compound & symmetry & functional & D$_{calc}$ [g/cm^3] & average nearest-neighbour interatomic distance [Å] & unit cell dimension a [Å] & lattice constant c [Å] & average distance from the Mo site to its 6 nearest neighbors [Å] \\
\hline
CHf$_{4}$MoN$_{4}$ & I4mm & r2SCAN & 12.75 & 2.218 & 3.176 & 22.67 & 2.255 \\